Computed values

Al2NP (P3m1), (11-20) surface, 8.6 Å film / PBEsol / conduction band minimum below the vacuum level: 3.98 eV
Mg2CdO3(100) surface (C2/m, monoclinic), 6.6 Å thin film / revPBE / conduction band minimum below the vacuum level: 2.61 eV
Li4CaMgSi2(11-20) surface (R3m, rhombohedral), 6.7 Å thin film / PBE / conduction band minimum below the vacuum level: 3.35 eV
InGaSe2 (P-3m1, trigonal), 2D slab, number of layers: 1 / HSE06@PBE (remark: doubtful) / conduction band minimum below the vacuum level: 4.14 eV
Bi2InSbTe6, 2D slab / PBEsol (remark: doubtful) / conduction band minimum below the vacuum level: 4.77 eV
indium antimonide (InSb), (110) face, 4.6 Å thin film / LDA / conduction band minimum below the vacuum level: 3.96 eV [experiment: electron affinity = 4.59 eV (single crystal, (110) face, photoelectric threshold minus gap)]
magnesium oxide (MgO), (001) face, 4.2 Å thin film / r2SCAN / conduction band minimum below the vacuum level: 1.50 eV [experiment: MgO (rocksalt, Fm-3m): electron affinity = 0.85 eV (300 K)]
InGaNAs(11-20) surface (R3m, rhombohedral), 3.7 Å thin film / PBE / conduction band minimum below the vacuum level: 3.96 eV
WSTe (R3m), sheet, 1 layer / vdW-DF (remark: doubtful) / conduction band minimum below the vacuum level: 3.05 eV
M'-type yttrium tantalate(010) surface, 16.6 Å thin film / PBE / conduction band minimum below the vacuum level: 3.43 eV
tantala (Ta2O5) (Cmmm, orthorhombic), (100) face, 5.8 Å thin film / PBE / conduction band minimum below the vacuum level: 3.76 eV [experiment: Ta2O5 (phase not stated): electron affinity = 3.3 eV]
RbBSe3(010) surface (P21/c, monoclinic), 12.3 Å thin film / PBE / conduction band minimum below the vacuum level: 2.05 eV
YInN2(001) surface (I41/amd, tetragonal), 9.3 Å thin film / LAK / conduction band minimum below the vacuum level: 3.47 eV
CdZn2Se3 (Imm2), (010) surface, 6.2 Å film / PBEsol+D3(BJ) / conduction band minimum below the vacuum level: 3.67 eV
YSeH(11-20) surface (P-6m2, hexagonal), 3.8 Å thin film / LAK / conduction band minimum below the vacuum level: 4.45 eV
Sc3GaN4 (I4/mmm), (100) surface, 9.0 Å film / LDA / conduction band minimum below the vacuum level: 3.40 eV
3R-molybdenum diselenide (R3m, rhombohedral), 2D slab, 4 monolayers / r²SCAN+D3(BJ) (remark: doubtful) / conduction band minimum below the vacuum level: 3.99 eV
Cs2NaBr3(11-20) surface (P-3m1, trigonal), 9.5 Å thin film / HSE06@PBE / conduction band minimum below the vacuum level: 1.41 eV
HgTe (F-43m), (110) surface, 9.3 Å film / PBEsol / conduction band minimum below the vacuum level: 4.26 eV [experiment: HgTe (F-43m): electron affinity = 5.5 eV]
Ga2PAs(11-20) surface (P3m1, trigonal), 7.8 Å thin film / PBEsol / conduction band minimum below the vacuum level: 3.88 eV
Sc2Ge2Se5 (P-3m1, trigonal), 2D slab, 2 monolayers / LDA / conduction band minimum below the vacuum level: 5.20 eV
4H-tin diselenide, 2D slab, number of layers: 1 / HSE06 / conduction band minimum below the vacuum level: 5.08 eV [experiment: SnSe2 (P-3m1): electron affinity = 5.18 eV (n-type)]
SnGe2SeTe2(11-20) surface (P3m1, trigonal), 4.2 Å thin film / PBE / conduction band minimum below the vacuum level: 3.70 eV
WMo2S6, 2D slab / r²SCAN+D3(BJ) / conduction band minimum below the vacuum level: 4.36 eV